1. Rb6Tl3As2P (C2): PBEsol+D3 (remark: doubtful: it includes the strain energy of another functional's geometry) ΔE_mix vs. Amm2 Rb2TlAs and Amm2 Rb2TlP 0.335 meV per atom